monoclinic CrCuAgF₆ [C2/c]; HSE06 hybrid DFT; computed band gap: 3.23 eV